DFT results

| crystal | space group | case | functional | remark | result | experiment |
|---|---|---|---|---|---|---|
| CuZn5O6 | P3m1 | - | PBE | - | D$_{calc}$ 5.469 g/cc; mean NN distance 1.992 Å; lattice parameter a 3.276 Å; cell length c 15.89 Å; ⟨d$_{NN}$⟩ (Cu site, 4-fold coordination) 1.993 Å | - |
| LuSbO4 | P21212 | - | PBE | - | D$_{calc}$ 7.738 g/cc; mean NN distance 2.030 Å; lattice parameter a 4.926 Å; lattice constant b 5.310 Å; cell length c 5.920 Å; ⟨d$_{NN}$⟩ (Sb site, 7-fold coordination) 2.233 Å | - |
| trigonal Sn$_{2}$Si$_{4}$C$_{3}$Ge$_{3}$ | P3m1, trigonal | - | r2SCAN+rVV10 | - | density of states N(E) averaged over approximately E$_{F}$ ± 0.4 eV 0.163 states/eV per atom | - |
| monoclinic W$_{2}$NbCN$_{2}$ | Pm, monoclinic | - | LDA | doubtful: it includes the strain energy of another functional's geometry | formation energy per atom -0.66 eV per atom | - |
| tetragonal Ba$_{2}$ScBiO$_{6}$ | P4/mmm, tetragonal | - | SevenNet-l3i5 (machine-learned potential) | - | B$_{0}$ 111 GPa | - |
| trigonal InGaSb$_{2}$ | P3m1, trigonal | - | rev-vdW-DF2 | - | volume per atom 32.6 Å^3/atom | - |
| 4H-SiC | P6$_{3}$mc, hexagonal | at 12 GPa | PBE0@PBE | - | theoretical energy band gap 3.83 eV | SiC (4H, P63mc) at ambient pressure: band gap 3.26 eV (indirect) |
| monoclinic TaSbO$_{5}$ | Pm, monoclinic | - | r2SCAN | - | theoretical energy band gap 1.85 eV | - |
| orthorhombic BaSrTa$_{2}$O$_{6}$ | Amm2, orthorhombic | uniaxially strained by +0.8% along [100] | PBE | - | maximum first-shell O–neighbour separation r$_{max}$ 2.113 Å; mean lateral strain ε$_{lat}$ -0.251 % | - |
| trigonal Hg$_{4}$SSe$_{3}$ | P3m1, trigonal | - | AM05 | - | volume per atom 28.8 Å^3/atom | - |
| trigonal MgCdSe$_{2}$ | P3m1, trigonal | - | vdW-DF-C09 | - | lowest optical-branch frequency at the BZ center (negative for an imaginary mode) 45.73 cm^-1 | - |
| ilmenite LiNbO$_{3}$ | - | - | PBEsol | - | hole effective mass m$_{h}$* harmonically averaged over directions 1.715 m₀ | - |